DFT results

Within r²SCAN, O on C's site next to a vacancy of C in 4H-SiC (P63mc) (on the hexagonal site of C and the quasi-cubic site of C, net spin 1 μB at charge +3 and 0 μB at charge +2) (remark: one charge is never the lowest (negative U); the pair isn't bound at some charges; one charge would lose its carrier to a band; such barriers missed their lab check, and real ones can be far lower) is found to have a Marcus-theory energy barrier to electron capture, initial charge +3 of 2.22 eV, a classical activation energy for hole capture at charge +2, from the CC diagram of 0.16 eV and a Marcus activation energy for hole capture by the defect in charge state +2 of 0.16 eV.
Within HSE06, the S_O defect in monoclinic gallium oxide (on the O site with 3 Ga neighbours at a mean 1.91 Å, net spin 0 μB at charge +2 and 1 μB at charge +1) (remark: a lower electronic state was found; one charge is never the lowest (negative U); one vibration describes it poorly; the host also self-traps holes; from an extrapolated curve; such barriers missed their lab check, and real ones can be far lower) is found to have a Marcus activation energy for hole capture by the defect in charge state +1 of 0.03 eV.
Interstitial Ag in α-Al2O3 (R-3c) (net spin 1 μB at charge +2 and 0 μB at charge +1) was studied in DD-r2SCAN (remark: the same atoms are lower as another defect; such barriers missed their lab check, and real ones can be far lower), where its Marcus activation energy for hole capture by the defect in charge state +1 equals 0.38 eV.
Within HSE06, the Ga_Si-In_Si associate in silicon (net spin 0 μB at charge 0 and 1 μB at charge -1) (remark: such barriers missed their lab check, and real ones can be far lower) is found to have a Marcus-theory energy barrier to electron capture, initial charge 0 of 0.07 eV and a Marcus activation energy for hole capture by the defect in charge state -1 of 0.22 eV.
Within HSE06, the C_O defect in baddeleyite (zirconia) (on the O site with 3 Zr neighbours at a mean 2.09 Å, net spin 2 μB at charge +2 and 1 μB at charge +1, in a metastable form at charge +1) (remark: one charge is never the lowest (negative U); the spin is unsure; such barriers missed their lab check, and real ones can be far lower) is found to have a Marcus-theory energy barrier to electron capture, initial charge +2 of 0.35 eV.
Within HSE06, the C_As-Vac_As associate in gallium arsenide (net spin 1 μB at charge +1 and 0 μB at charge 0) (remark: one charge is never the lowest (negative U); other motions may carry the capture; one vibration describes it poorly; from an extrapolated curve; such barriers missed their lab check, and real ones can be far lower) is found to have a Marcus-theory energy barrier to electron capture, initial charge +1 of 0.11 eV.